When hexagonal FeMnNi2 in P-6m2 ((1,1) superlattice) is calculated with SevenNet-l3i5 (machine-learned potential), the ΔEf is -0.01 eV atom⁻¹.
We ran MACE-MPA-0 (machine-learned potential) on monoclinic GeNiPtRu2Si3 in Pm ((2,2) superlattice) and found that its ΔEf is -0.53 eV atom⁻¹.
When triclinic AsBa2Br2P in P1 ((3,3) superlattice) is calculated with WC (remark: doubtful: it includes the strain energy of another functional's geometry), the ΔEf is -1.14 eV atom⁻¹.
We ran GGA-PBEsol on hexagonal AuPt in P-6m2 and found that its ΔEf is 0.05 eV atom⁻¹.
We ran PET-OMAD-S (machine-learned potential) on zinc-blende aluminium arsenide and found that its ΔEf is -0.43 eV atom⁻¹. Experiment gives AlAs (F-43m) a formation enthalpy of -27.8 kcal/mol, or -0.603 eV/atom (298 K).
We ran r2SCAN meta-GGA on monoclinic IrMo4Nb2Pt in Pm and found that its ΔEf is -0.23 eV atom⁻¹.
We ran PET-MAD-S 1.6 (machine-learned potential) on MgInNb6 in P-4m2 (2 + 2 superlattice) and found that its ΔEf is 0.10 eV atom⁻¹.
We ran GGA-PBE on TiTaN in Cmmm and found that its ΔEf is -1.07 eV atom⁻¹.
When hexagonal CrN2W in P6_3/mmc is calculated with GGA-PBE (remark: doubtful: it includes the strain energy of another functional's geometry), the ΔEf is -0.37 eV atom⁻¹.
We ran GGA-PBE on orthorhombic WB4 (tungsten tetraboride) in Immm (remark: doubtful: it includes the strain energy of another functional's geometry) and found that its ΔEf is -0.12 eV atom⁻¹.
When orthorhombic Nb2Si4TiV in Pmm2 is calculated with GGA-PBE (remark: doubtful: it includes the strain energy of another functional's geometry), the ΔEf is -0.36 eV atom⁻¹.
When WMoSe2S2 in P3m1 (4 + 4 superlattice) is calculated with DFT-LDA, the ΔEf is -0.86 eV atom⁻¹.
When tetragonal ordered AlSb0.5As0.5 in P-4m2 ((1,1) superlattice) is calculated with PET-OMAD-S (machine-learned potential), the ΔEf is -0.25 eV atom⁻¹.
We ran LAK on monoclinic Ag2Au2Pt in P2/m ((1,1) superlattice) (remark: doubtful: it includes the strain energy of another functional's geometry) and found that its ΔEf is 0.04 eV atom⁻¹.
We ran GGA-PBE on tetragonal Cu2GeLi4Sb in P-4m2 ((1,1) superlattice) and found that its ΔEf is -0.38 eV atom⁻¹.
We ran PET-OMat-S (machine-learned potential) on rhombohedral Mo3Nb in R-3m and found that its ΔEf is -0.06 eV atom⁻¹.
We ran r2SCAN meta-GGA on a sheet of SnS2 (stannic sulfide) (remark: doubtful: it includes the strain energy of another functional's geometry) and found that its ΔEf is -0.48 eV atom⁻¹.
We ran GGA-PBEsol on tetragonal AsGeMgP in P-4 ((2,2) superlattice) and found that its ΔEf is -0.26 eV atom⁻¹.
We ran GGA-PBEsol on orthorhombic CPbSiSn in Pmm2 ((1,1) superlattice) and found that its ΔEf is 0.88 eV atom⁻¹.
When Hf2ZrCN2 in P3m1 is calculated with PET-OMat-S (machine-learned potential), the ΔEf is -1.58 eV atom⁻¹.
We ran DFT-LDA on hexagonal ordered Mo0.5W0.5Ru2Co in P-6m2 ((2,2) superlattice) (remark: doubtful) and found that its ΔEf is 0.15 eV atom⁻¹.
We ran GGA-PBEsol on monoclinic ordered In0.25Ga0.75As0.5Sb0.25P0.25 in Pm ((1,1) superlattice) and found that its ΔEf is -0.19 eV atom⁻¹.
When Sn2S2SeTe in Pm is calculated with GGA-PBE (remark: doubtful: it includes the strain energy of another functional's geometry), the ΔEf is -0.22 eV atom⁻¹.
We ran DFT-LDA on a sheet of MoSeTe and found that its ΔEf is -0.36 eV atom⁻¹.
We ran r2SCAN+D3(BJ) on a sheet of BiSbSeTe2 and found that its ΔEf is -0.21 eV atom⁻¹.
We ran revPBE+D3(BJ) on tetragonal ordered Al0.5Ga0.5Sb in P-4m2 (remark: doubtful: it includes the strain energy of another functional's geometry) and found that its ΔEf is -0.05 eV atom⁻¹.
When hexagonal CoMn2NiSi2 in P-6m2 ((1,1) superlattice) is calculated with PET-OMat-S (machine-learned potential), the ΔEf is -0.44 eV atom⁻¹.
We ran GGA-PBE on hexagonal BCd in P6_3/mmc (remark: doubtful: it includes the strain energy of another functional's geometry) and found that its ΔEf is 0.54 eV atom⁻¹.
When rhombohedral AsB2In2N2Sb in R3m ((2,2) superlattice) is calculated with GGA-PBEsol, the ΔEf is 0.00 eV atom⁻¹.
We ran MACE-MPA-0+D3(BJ) (machine-learned potential) on monoclinic ordered Sn0.25Ge0.25Si0.5O2 in Pm ((1,1) superlattice) and found that its ΔEf is -2.31 eV atom⁻¹.
When trigonal I6MgSn2 in P-31m is calculated with DFT-LDA, the ΔEf is -0.95 eV atom⁻¹.
We ran GGA-PBEsol on Fe4MnPtPd2 in Pmmm (2 + 2 superlattice) and found that its ΔEf is 0.04 eV atom⁻¹.